Relaxed structures from a DFT study of the etch step *RuF4 + *F → RuF5(g) (the Ru is an adatom, and takes F from the terrace) on RuAl(110) with 4.0 F per nm² on its terrace

They can include metastable forms and reference structures, such as a clean host or a free molecule. Learned potentials proposed many of the starting structures, and made any amorphous part.

A slab (Al32F8Ru33), relaxed in r2SCAN+rVV10 with the first 32 atoms held:
73
Lattice="11.9071 0 0 -5.9535 8.4196 0 0 0 20" pbc="T T F"
Al 1.488 0 6
Al 4.465 0 6
Al 7.442 0 6
Al 10.419 0 6
Ru 0 2.105 6
Ru 2.977 2.105 6
Ru 5.954 2.105 6
Ru 8.93 2.105 6
Al -1.488 4.21 6
Al 1.488 4.21 6
Al 4.465 4.21 6
Al 7.442 4.21 6
Ru -2.977 6.315 6
Ru 0 6.315 6
Ru 2.977 6.315 6
Ru 5.954 6.315 6
Ru 0 0 8.105
Ru 2.977 0 8.105
Ru 5.954 0 8.105
Ru 8.93 0 8.105
Al -1.488 2.105 8.105
Al 1.488 2.105 8.105
Al 4.465 2.105 8.105
Al 7.442 2.105 8.105
Ru -2.977 4.21 8.105
Ru 0 4.21 8.105
Ru 2.977 4.21 8.105
Ru 5.954 4.21 8.105
Al -4.465 6.315 8.105
Al -1.488 6.315 8.105
Al 1.488 6.315 8.105
Al 4.465 6.315 8.105
Al 7.387 0.07 10.106
Al 10.485 0.055 10.089
Al -1.504 4.209 10.134
Al 1.411 4.21 10.129
Al 4.466 4.211 10.071
Al 7.512 4.211 10.077
Al -4.52 8.349 10.106
Al -1.422 8.365 10.09
Ru 0.042 2.106 10.239
Ru 8.927 2.099 10.25
Ru -2.979 6.321 10.249
Ru 0.041 6.313 10.239
Ru 5.916 2.158 10.346
Ru 5.916 6.264 10.344
Ru 2.962 2.072 10.423
Ru 2.962 6.348 10.424
Ru 3.058 0.376 12.052
Ru 2.971 4.208 12.111
Ru 6.087 4.206 12.073
Ru 3.059 8.046 12.051
Ru 0.01 0.108 12.184
Ru -0.151 4.209 12.185
Ru 8.866 4.21 12.195
Ru 0.01 8.313 12.184
Al 10.367 2.018 12.325
Al -1.54 6.404 12.324
Al 7.562 1.909 12.393
Al -4.346 6.51 12.389
Al 1.323 6.22 12.747
Al 1.324 2.199 12.752
Al 4.676 2.201 12.946
Al 4.676 6.216 12.938
F 8.968 2.156 13.638
F -2.939 6.255 13.633
F 6.363 1.79 13.799
F 6.365 6.616 13.796
Ru 2.823 4.212 14.42
F 1.441 2.679 14.488
F 1.439 5.741 14.484
F 4.196 2.693 14.607
F 4.193 5.732 14.602

A slab (Al32F8Ru33, net moment 1.4 μB), relaxed in r2SCAN+rVV10 with the first 32 atoms held:
73
Lattice="11.9071 0 0 -5.9535 8.4196 0 0 0 20" pbc="T T F"
Al 1.488 0 6
Al 4.465 0 6
Al 7.442 0 6
Al 10.419 0 6
Ru 0 2.105 6
Ru 2.977 2.105 6
Ru 5.954 2.105 6
Ru 8.93 2.105 6
Al -1.488 4.21 6
Al 1.488 4.21 6
Al 4.465 4.21 6
Al 7.442 4.21 6
Ru -2.977 6.315 6
Ru 0 6.315 6
Ru 2.977 6.315 6
Ru 5.954 6.315 6
Ru 0 0 8.105
Ru 2.977 0 8.105
Ru 5.954 0 8.105
Ru 8.93 0 8.105
Al -1.488 2.105 8.105
Al 1.488 2.105 8.105
Al 4.465 2.105 8.105
Al 7.442 2.105 8.105
Ru -2.977 4.21 8.105
Ru 0 4.21 8.105
Ru 2.977 4.21 8.105
Ru 5.954 4.21 8.105
Al -4.465 6.315 8.105
Al -1.488 6.315 8.105
Al 1.488 6.315 8.105
Al 4.465 6.315 8.105
Al 4.445 4.211 10.048
Al 7.38 0.066 10.109
Al 10.489 0.062 10.097
Al -1.507 4.21 10.132
Al 1.422 4.21 10.135
Al 7.534 4.21 10.066
Al -4.526 8.354 10.108
Al -1.419 8.359 10.097
Ru 0.041 2.115 10.242
Ru 0.041 6.305 10.241
Ru 8.921 2.095 10.256
Ru -2.987 6.326 10.256
Ru 2.968 2.07 10.418
Ru 5.917 2.177 10.38
Ru 5.917 6.244 10.38
Ru 2.968 6.351 10.42
Ru 3.052 0.375 12.059
Ru 2.999 4.212 12.135
Ru 6.074 4.21 12.05
Ru 3.051 8.05 12.059
Ru 0.021 0.115 12.194
Ru -0.144 4.211 12.183
Ru 8.869 4.208 12.193
Ru 0.018 8.307 12.195
Al 10.369 2.015 12.328
Al -1.539 6.406 12.326
Al 7.563 1.903 12.415
Al -4.344 6.516 12.414
Al 1.338 2.213 12.749
Al 1.336 6.211 12.749
Al 4.673 2.163 12.963
Al 4.675 6.26 12.961
F 8.965 2.174 13.648
F -2.944 6.244 13.646
F 6.359 1.745 13.82
F 6.36 6.678 13.819
Ru 2.843 4.214 14.443
F 1.463 2.689 14.497
F 1.463 5.738 14.496
F 4.212 2.695 14.622
F 4.212 5.733 14.62

A slab (Al32F8Ru33), relaxed in r2SCAN+rVV10 with the first 32 atoms held:
73
Lattice="11.9071 0 0 -5.9535 8.4196 0 0 0 20" pbc="T T F"
Al 1.488 0 6
Al 4.465 0 6
Al 7.442 0 6
Al 10.419 0 6
Ru 0 2.105 6
Ru 2.977 2.105 6
Ru 5.954 2.105 6
Ru 8.93 2.105 6
Al -1.488 4.21 6
Al 1.488 4.21 6
Al 4.465 4.21 6
Al 7.442 4.21 6
Ru -2.977 6.315 6
Ru 0 6.315 6
Ru 2.977 6.315 6
Ru 5.954 6.315 6
Ru 0 0 8.105
Ru 2.977 0 8.105
Ru 5.954 0 8.105
Ru 8.93 0 8.105
Al -1.488 2.105 8.105
Al 1.488 2.105 8.105
Al 4.465 2.105 8.105
Al 7.442 2.105 8.105
Ru -2.977 4.21 8.105
Ru 0 4.21 8.105
Ru 2.977 4.21 8.105
Ru 5.954 4.21 8.105
Al -4.465 6.315 8.105
Al -1.488 6.315 8.105
Al 1.488 6.315 8.105
Al 4.465 6.315 8.105
Al 4.395 0.071 10.094
Al 7.546 0.06 10.132
Al 1.478 4.148 10.084
Al 4.541 4.145 10.103
Al -1.478 4.271 10.084
Al 7.366 4.273 10.104
Al -4.394 8.347 10.094
Al 4.361 8.359 10.132
Ru 5.984 2.08 10.248
Ru 5.923 6.339 10.248
Ru 2.94 2.115 10.311
Ru 8.969 2.203 10.286
Ru 2.939 6.216 10.286
Ru -2.94 6.303 10.311
Ru -0.035 2.048 10.406
Ru 0.034 6.371 10.407
Ru 0.048 0.395 12.052
Ru 8.833 3.954 12.073
Ru 3.075 4.467 12.072
Ru -0.046 8.026 12.052
Ru 2.977 0 12.18
Ru -0.001 4.208 12.152
Ru 5.954 4.21 12.213
Ru 8.929 -0.001 12.287
Al 4.528 2.083 12.301
Al 7.378 6.335 12.302
Al 7.309 1.883 12.407
Al 4.597 6.538 12.409
Al 1.714 2.297 12.807
Al -1.713 6.125 12.802
Al 10.31 2.094 12.954
Al 1.595 6.324 12.955
F 5.94 2.201 13.644
F 5.965 6.218 13.646
F 3.399 1.722 13.693
F -3.402 6.701 13.693
F 1.393 2.723 14.537
Ru -0.003 4.209 14.467
F -1.397 5.695 14.533
F -1.341 2.635 14.642
F 1.335 5.782 14.642

A slab (Al32F8Ru33, net moment 0.7 μB), relaxed in r2SCAN+rVV10 with the first 32 atoms held:
73
Lattice="11.9071 0 0 -5.9535 8.4196 0 0 0 20" pbc="T T F"
Al 1.488 0 6
Al 4.465 0 6
Al 7.442 0 6
Al 10.419 0 6
Ru 0 2.105 6
Ru 2.977 2.105 6
Ru 5.954 2.105 6
Ru 8.93 2.105 6
Al -1.488 4.21 6
Al 1.488 4.21 6
Al 4.465 4.21 6
Al 7.442 4.21 6
Ru -2.977 6.315 6
Ru 0 6.315 6
Ru 2.977 6.315 6
Ru 5.954 6.315 6
Ru 0 0 8.105
Ru 2.977 0 8.105
Ru 5.954 0 8.105
Ru 8.93 0 8.105
Al -1.488 2.105 8.105
Al 1.488 2.105 8.105
Al 4.465 2.105 8.105
Al 7.442 2.105 8.105
Ru -2.977 4.21 8.105
Ru 0 4.21 8.105
Ru 2.977 4.21 8.105
Ru 5.954 4.21 8.105
Al -4.465 6.315 8.105
Al -1.488 6.315 8.105
Al 1.488 6.315 8.105
Al 4.465 6.315 8.105
Al 4.392 0.071 10.098
Al 7.532 0.056 10.131
Al 1.472 4.159 10.079
Al 4.542 4.152 10.096
Al -1.475 4.259 10.082
Al 7.368 4.266 10.097
Al -4.391 8.348 10.097
Al 4.373 8.361 10.13
Ru 5.984 2.082 10.249
Ru 5.924 6.339 10.25
Ru 2.94 2.129 10.328
Ru 8.965 2.191 10.304
Ru 2.945 6.225 10.31
Ru -2.941 6.291 10.325
Ru -0.03 2.045 10.383
Ru 0.028 6.371 10.384
Ru 0.046 0.397 12.054
Ru 8.818 3.97 12.08
Ru 3.084 4.456 12.075
Ru -0.044 8.029 12.056
Ru 2.978 0 12.189
Ru 0.001 4.198 12.163
Ru 5.954 4.21 12.201
Ru 8.932 0 12.282
Al 4.54 2.056 12.319
Al 7.37 6.361 12.319
Al 7.31 1.88 12.407
Al 4.602 6.542 12.413
Al 1.695 2.276 12.827
Al -1.692 6.14 12.815
Al 10.32 2.113 12.93
Al 1.578 6.307 12.93
F 3.39 1.729 13.707
F 5.945 2.194 13.653
F 5.965 6.238 13.657
F -3.388 6.699 13.705
Ru 0.001 4.21 14.492
F -1.354 2.648 14.63
F 1.369 2.704 14.563
F -1.37 5.713 14.552
F 1.354 5.774 14.63

A slab (Al32F8Ru33), relaxed in r2SCAN+rVV10 with the first 32 atoms held:
73
Lattice="11.9071 0 0 -5.9535 8.4196 0 0 0 20" pbc="T T F"
Al 1.488 0 6
Al 4.465 0 6
Al 7.442 0 6
Al 10.419 0 6
Ru 0 2.105 6
Ru 2.977 2.105 6
Ru 5.954 2.105 6
Ru 8.93 2.105 6
Al -1.488 4.21 6
Al 1.488 4.21 6
Al 4.465 4.21 6
Al 7.442 4.21 6
Ru -2.977 6.315 6
Ru 0 6.315 6
Ru 2.977 6.315 6
Ru 5.954 6.315 6
Ru 0 0 8.105
Ru 2.977 0 8.105
Ru 5.954 0 8.105
Ru 8.93 0 8.105
Al -1.488 2.105 8.105
Al 1.488 2.105 8.105
Al 4.465 2.105 8.105
Al 7.442 2.105 8.105
Ru -2.977 4.21 8.105
Ru 0 4.21 8.105
Ru 2.977 4.21 8.105
Ru 5.954 4.21 8.105
Al -4.465 6.315 8.105
Al -1.488 6.315 8.105
Al 1.488 6.315 8.105
Al 4.465 6.315 8.105
Al 4.409 0.044 10.121
Al 7.515 0.05 10.114
Al -1.554 4.219 10.106
Al 1.535 4.184 10.084
Al 4.527 4.19 10.083
Al 7.399 4.228 10.093
Al -4.391 8.364 10.115
Al 4.385 8.364 10.1
Ru 5.957 2.082 10.198
Ru 8.949 2.132 10.243
Ru 2.967 2.107 10.286
Ru -2.948 6.308 10.331
Ru 2.949 6.27 10.339
Ru 5.936 6.335 10.257
Ru -0.018 2.08 10.394
Ru 0.012 6.355 10.429
Ru -0.013 0.361 12.01
Ru 8.718 4.146 12.138
Ru 0.012 4.261 12.079
Ru 3.18 4.279 12.092
Ru 0.033 8.031 12.097
Ru 3.005 0.016 12.223
Ru 8.961 0.099 12.215
Ru 5.959 4.13 12.211
Al 7.365 1.941 12.275
Al 4.568 2.017 12.311
Al 7.341 6.44 12.373
Al 4.599 6.471 12.459
Al 1.644 2.258 12.624
Al 10.271 2.246 12.738
Al -1.683 6.149 12.85
Al 1.751 6.264 12.941
F 5.995 6.638 13.687
F -3.34 6.76 13.736
F 3.869 1.44 13.82
F 3.412 6.897 13.832
F 1.483 2.632 14.373
Ru 0.054 4.132 14.388
F -1.33 2.603 14.476
F -1.33 5.633 14.546
F 1.39 5.672 14.593

A slab (Al32F8Ru33, net moment 0.9 μB), relaxed in r2SCAN+rVV10 with the first 32 atoms held:
73
Lattice="11.9071 0 0 -5.9535 8.4196 0 0 0 20" pbc="T T F"
Al 1.488 0 6
Al 4.465 0 6
Al 7.442 0 6
Al 10.419 0 6
Ru 0 2.105 6
Ru 2.977 2.105 6
Ru 5.954 2.105 6
Ru 8.93 2.105 6
Al -1.488 4.21 6
Al 1.488 4.21 6
Al 4.465 4.21 6
Al 7.442 4.21 6
Ru -2.977 6.315 6
Ru 0 6.315 6
Ru 2.977 6.315 6
Ru 5.954 6.315 6
Ru 0 0 8.105
Ru 2.977 0 8.105
Ru 5.954 0 8.105
Ru 8.93 0 8.105
Al -1.488 2.105 8.105
Al 1.488 2.105 8.105
Al 4.465 2.105 8.105
Al 7.442 2.105 8.105
Ru -2.977 4.21 8.105
Ru 0 4.21 8.105
Ru 2.977 4.21 8.105
Ru 5.954 4.21 8.105
Al -4.465 6.315 8.105
Al -1.488 6.315 8.105
Al 1.488 6.315 8.105
Al 4.465 6.315 8.105
Al 4.405 0.042 10.129
Al 7.515 0.05 10.126
Al -1.521 4.218 10.09
Al 1.513 4.162 10.065
Al 4.544 4.177 10.091
Al 7.377 4.241 10.082
Al -4.385 8.362 10.117
Al 4.381 8.37 10.102
Ru 5.961 2.075 10.204
Ru 2.967 2.112 10.294
Ru 8.946 2.155 10.271
Ru -2.945 6.293 10.346
Ru 5.925 6.342 10.265
Ru -0.021 2.065 10.384
Ru 2.951 6.249 10.375
Ru 0.02 6.357 10.401
Ru -0.009 0.326 12.026
Ru 8.743 4.116 12.107
Ru 0.03 4.318 12.09
Ru 3.131 4.329 12.08
Ru 0.017 8.029 12.11
Ru 3 0.017 12.234
Ru 8.979 0.097 12.223
Ru 5.986 4.126 12.211
Al 7.349 1.919 12.303
Al 4.56 2.054 12.318
Al 7.353 6.43 12.376
Al 4.605 6.45 12.503
Al 1.609 2.254 12.581
Al -1.578 2.244 12.73
Al -1.678 6.152 12.879
Al 1.737 6.318 12.992
F 6.014 6.559 13.714
F -3.324 6.746 13.748
F 3.909 1.41 13.817
F 3.425 6.921 13.87
F 1.514 2.636 14.341
Ru 0.081 4.132 14.412
F -1.279 2.588 14.474
F -1.322 5.613 14.576
F 1.396 5.688 14.637

A slab (Al32F8Ru33, net moment 1.4 μB), relaxed in r2SCAN+rVV10 with the first 32 atoms held:
73
Lattice="11.9071 0 0 -5.9535 8.4196 0 0 0 22.5" pbc="T T F"
Al 1.488 0 6
Al 4.465 0 6
Al 7.442 0 6
Al 10.419 0 6
Ru 0 2.105 6
Ru 2.977 2.105 6
Ru 5.954 2.105 6
Ru 8.93 2.105 6
Al -1.488 4.21 6
Al 1.488 4.21 6
Al 4.465 4.21 6
Al 7.442 4.21 6
Ru -2.977 6.315 6
Ru 0 6.315 6
Ru 2.977 6.315 6
Ru 5.954 6.315 6
Ru 0 0 8.105
Ru 2.977 0 8.105
Ru 5.954 0 8.105
Ru 8.93 0 8.105
Al -1.488 2.105 8.105
Al 1.488 2.105 8.105
Al 4.465 2.105 8.105
Al 7.442 2.105 8.105
Ru -2.977 4.21 8.105
Ru 0 4.21 8.105
Ru 2.977 4.21 8.105
Ru 5.954 4.21 8.105
Al -4.465 6.315 8.105
Al -1.488 6.315 8.105
Al 1.488 6.315 8.105
Al 4.465 6.315 8.105
Al 4.444 4.21 10.047
Al 7.38 0.066 10.11
Al 10.489 0.061 10.098
Al -1.511 4.21 10.131
Al 1.424 4.21 10.134
Al 7.535 4.21 10.066
Al -4.526 8.354 10.109
Al -1.418 8.359 10.098
Ru 0.041 2.117 10.243
Ru 0.041 6.303 10.242
Ru 8.921 2.094 10.256
Ru -2.987 6.327 10.256
Ru 2.967 2.068 10.416
Ru 5.917 2.177 10.38
Ru 5.917 6.242 10.38
Ru 2.967 6.353 10.418
Ru 6.07 4.211 12.048
Ru 3.052 0.375 12.058
Ru 3 4.213 12.134
Ru 3.051 8.048 12.058
Ru 0.021 0.112 12.194
Ru -0.148 4.21 12.179
Ru 8.87 4.209 12.193
Ru 0.019 8.309 12.196
Al 10.368 2.012 12.328
Al -1.54 6.408 12.326
Al 7.562 1.907 12.417
Al -4.343 6.514 12.416
Al 1.337 2.212 12.746
Al 1.334 6.21 12.747
Al 4.672 2.163 12.965
Al 4.675 6.261 12.965
F 8.965 2.173 13.649
F -2.942 6.246 13.647
F 6.359 1.741 13.822
F 6.359 6.683 13.822
Ru 2.843 4.213 14.443
F 1.463 2.688 14.493
F 1.462 5.737 14.494
F 4.214 2.696 14.624
F 4.21 5.734 14.624

A slab (Al32F3Ru32, net moment 1.1 μB), relaxed in r2SCAN+rVV10 with the first 32 atoms held:
67
Lattice="11.9071 0 0 -5.9535 8.4196 0 0 0 22.5" pbc="T T F"
Al 1.488 0 6
Al 4.465 0 6
Al 7.442 0 6
Al 10.419 0 6
Ru 0 2.105 6
Ru 2.977 2.105 6
Ru 5.954 2.105 6
Ru 8.93 2.105 6
Al -1.488 4.21 6
Al 1.488 4.21 6
Al 4.465 4.21 6
Al 7.442 4.21 6
Ru -2.977 6.315 6
Ru 0 6.315 6
Ru 2.977 6.315 6
Ru 5.954 6.315 6
Ru 0 0 8.105
Ru 2.977 0 8.105
Ru 5.954 0 8.105
Ru 8.93 0 8.105
Al -1.488 2.105 8.105
Al 1.488 2.105 8.105
Al 4.465 2.105 8.105
Al 7.442 2.105 8.105
Ru -2.977 4.21 8.105
Ru 0 4.21 8.105
Ru 2.977 4.21 8.105
Ru 5.954 4.21 8.105
Al -4.465 6.315 8.105
Al -1.488 6.315 8.105
Al 1.488 6.315 8.105
Al 4.465 6.315 8.105
Al 4.402 4.17 10.14
Al 7.508 4.161 10.11
Al -1.427 8.376 10.116
Ru 0.008 2.097 10.195
Ru 8.935 2.09 10.24
Al -1.477 4.199 10.174
Al 1.471 4.202 10.205
Ru 0.006 6.303 10.19
Ru 2.98 6.301 10.198
Al -4.526 8.386 10.152
Al 1.499 8.403 10.162
Al 4.453 8.403 10.192
Ru 2.969 2.047 10.289
Ru 5.95 2.115 10.27
Ru 5.953 6.25 10.28
Ru -2.984 6.329 10.257
Ru 3.054 0.319 12.134
Ru 6.023 4.501 12.116
Ru -2.985 4.264 12.209
Ru 0.027 8.356 12.218
Ru 11.883 0.002 12.278
Al 10.397 2.098 12.296
Ru 2.999 4.147 12.274
Ru -0.079 4.231 12.299
Al 1.485 6.242 12.278
Al -1.484 6.397 12.321
Ru 2.913 8.36 12.267
Al 1.341 2.18 12.402
Al 7.445 2.173 12.37
Al 4.341 6.365 12.36
Al -4.32 6.546 12.422
Al 4.666 2.268 12.474
F 8.824 2.043 13.639
F 6.104 2.06 13.719
F -2.943 6.19 13.67

A slab (Al32F8Ru33, net moment 0.7 μB), relaxed in r2SCAN+rVV10 with the first 32 atoms held:
73
Lattice="11.9071 0 0 -5.9535 8.4196 0 0 0 22.5" pbc="T T F"
Al 1.488 0 6
Al 4.465 0 6
Al 7.442 0 6
Al 10.419 0 6
Ru 0 2.105 6
Ru 2.977 2.105 6
Ru 5.954 2.105 6
Ru 8.93 2.105 6
Al -1.488 4.21 6
Al 1.488 4.21 6
Al 4.465 4.21 6
Al 7.442 4.21 6
Ru -2.977 6.315 6
Ru 0 6.315 6
Ru 2.977 6.315 6
Ru 5.954 6.315 6
Ru 0 0 8.105
Ru 2.977 0 8.105
Ru 5.954 0 8.105
Ru 8.93 0 8.105
Al -1.488 2.105 8.105
Al 1.488 2.105 8.105
Al 4.465 2.105 8.105
Al 7.442 2.105 8.105
Ru -2.977 4.21 8.105
Ru 0 4.21 8.105
Ru 2.977 4.21 8.105
Ru 5.954 4.21 8.105
Al -4.465 6.315 8.105
Al -1.488 6.315 8.105
Al 1.488 6.315 8.105
Al 4.465 6.315 8.105
Al 1.543 0.019 10.105
Al 10.344 0.011 10.136
Al 4.48 4.207 10.14
Al 4.477 0.001 10.167
Ru 0.021 2.11 10.221
Ru 2.952 2.14 10.221
Ru 5.955 2.091 10.168
Ru 8.917 2.11 10.158
Al -1.5 4.21 10.153
Al 1.482 4.22 10.185
Al 7.448 4.205 10.198
Ru 0.009 6.287 10.249
Al 1.494 8.407 10.168
Ru -2.991 6.319 10.276
Ru 2.983 6.29 10.312
Ru 5.955 6.354 10.341
Ru 0.022 0.06 12.064
Ru 2.934 0.05 12.218
Al 4.446 2.034 12.22
Al 10.374 2.061 12.192
Al 7.508 2.158 12.237
Ru 5.901 4.06 12.187
Ru 6.001 0.09 12.258
Ru 8.908 0.062 12.277
Ru -0.044 4.102 12.348
Ru -2.884 4.178 12.254
Al -1.433 6.455 12.312
Ru 3.027 4.17 12.362
Al 1.424 6.342 12.422
Al 1.504 2.093 12.476
Al 7.375 6.12 12.499
Al 4.488 6.282 12.51
F -2.096 5.67 13.728
F 5.857 5.79 13.697
F -4.039 7.263 13.738
F 3.707 7.142 13.834
F 1.3 6.187 14.226
F 1.605 2.077 14.312
Ru 1.504 4.13 14.31
F 3.478 4.36 14.434
F -0.422 3.917 14.502

A slab (Al32F8Ru33, net moment 0.9 μB), relaxed in r2SCAN+rVV10 with the first 32 atoms held:
73
Lattice="11.9071 0 0 -5.9535 8.4196 0 0 0 22.5" pbc="T T F"
Al 1.488 0 6
Al 4.465 0 6
Al 7.442 0 6
Al 10.419 0 6
Ru 0 2.105 6
Ru 2.977 2.105 6
Ru 5.954 2.105 6
Ru 8.93 2.105 6
Al -1.488 4.21 6
Al 1.488 4.21 6
Al 4.465 4.21 6
Al 7.442 4.21 6
Ru -2.977 6.315 6
Ru 0 6.315 6
Ru 2.977 6.315 6
Ru 5.954 6.315 6
Ru 0 0 8.105
Ru 2.977 0 8.105
Ru 5.954 0 8.105
Ru 8.93 0 8.105
Al -1.488 2.105 8.105
Al 1.488 2.105 8.105
Al 4.465 2.105 8.105
Al 7.442 2.105 8.105
Ru -2.977 4.21 8.105
Ru 0 4.21 8.105
Ru 2.977 4.21 8.105
Ru 5.954 4.21 8.105
Al -4.465 6.315 8.105
Al -1.488 6.315 8.105
Al 1.488 6.315 8.105
Al 4.465 6.315 8.105
Al 10.389 0.003 10.139
Al 1.425 4.245 10.084
Al 4.56 4.235 10.127
Al -4.479 8.369 10.052
Ru 5.915 2.104 10.233
Ru 8.94 2.091 10.237
Al -1.518 4.19 10.152
Al 7.434 4.19 10.189
Ru -2.979 6.31 10.23
Ru -0.014 6.304 10.184
Ru 5.945 6.325 10.245
Al -1.432 8.392 10.16
Al 1.485 8.409 10.161
Ru 3.011 6.29 10.262
Ru 0.047 2.093 10.359
Ru 2.966 2.126 10.45
Ru 2.823 0.276 12.084
Ru 3.039 4.074 12.07
Ru -5.911 8.402 12.149
Ru -2.961 4.239 12.21
Ru -0.027 4.319 12.169
Al 1.503 6.254 12.24
Ru 2.976 8.365 12.226
Al 7.449 2.124 12.263
Al -4.443 6.339 12.332
Al -1.568 6.438 12.329
Ru 0.082 8.341 12.27
Al 10.392 2.117 12.415
Ru 5.976 4.216 12.371
Al 4.481 6.328 12.48
Al 4.666 1.961 12.647
Al 1.4 2.286 13.052
F 8.911 2.12 13.613
F -3.02 6.177 13.616
F -0.305 2.303 13.845
F 3.914 6.06 14.175
Ru 4.105 3.955 14.299
F 4.582 1.985 14.453
F 2.108 2.986 14.504
F 5.996 4.457 14.485
F 3.836 4.071 16.157

A slab (Al32F8Ru33, net moment 2.4 μB), relaxed in r2SCAN+rVV10 with the first 32 atoms held:
73
Lattice="11.9071 0 0 -5.9535 8.4196 0 0 0 22.5" pbc="T T F"
Al 1.488 0 6
Al 4.465 0 6
Al 7.442 0 6
Al 10.419 0 6
Ru 0 2.105 6
Ru 2.977 2.105 6
Ru 5.954 2.105 6
Ru 8.93 2.105 6
Al -1.488 4.21 6
Al 1.488 4.21 6
Al 4.465 4.21 6
Al 7.442 4.21 6
Ru -2.977 6.315 6
Ru 0 6.315 6
Ru 2.977 6.315 6
Ru 5.954 6.315 6
Ru 0 0 8.105
Ru 2.977 0 8.105
Ru 5.954 0 8.105
Ru 8.93 0 8.105
Al -1.488 2.105 8.105
Al 1.488 2.105 8.105
Al 4.465 2.105 8.105
Al 7.442 2.105 8.105
Ru -2.977 4.21 8.105
Ru 0 4.21 8.105
Ru 2.977 4.21 8.105
Ru 5.954 4.21 8.105
Al -4.465 6.315 8.105
Al -1.488 6.315 8.105
Al 1.488 6.315 8.105
Al 4.465 6.315 8.105
Al -1.527 4.174 10.06
Al 7.398 4.168 10.121
Al -4.472 8.348 10.088
Al 4.443 8.393 10.088
Ru 5.94 2.1 10.189
Ru 8.941 2.108 10.242
Al 1.572 4.224 10.155
Al 4.453 4.195 10.194
Ru 2.979 6.315 10.211
Ru 5.96 6.294 10.239
Al -1.423 8.388 10.151
Al 1.465 8.409 10.174
Ru 2.946 2.063 10.302
Ru -2.965 6.294 10.347
Ru -0.024 6.254 10.335
Ru 0.056 2.118 10.354
Ru 2.954 0.229 12.14
Ru -0.051 0.254 12.106
Ru -0.01 4.202 12.126
Ru -3.004 4.345 12.09
Ru 6.008 4.174 12.217
Ru 3.057 8.398 12.166
Ru 5.957 0.1 12.279
Al 7.47 2.125 12.322
Al 4.514 6.329 12.32
Al 4.542 2.187 12.355
Al 10.298 2.23 12.426
Ru 3.003 4.23 12.375
Al 1.568 6.415 12.357
Al -4.58 6.538 12.418
Al -1.51 6.462 12.652
Al 1.452 2.174 12.854
F -3.265 6.159 13.637
F 8.915 2.297 13.681
F 5.957 6.147 13.656
F -0.867 5.664 14.12
F 1.465 6.653 14.163
Ru 1.138 4.65 14.295
F 1.073 2.563 14.548
F 3.039 4.242 14.52
F 0.783 4.871 16.128
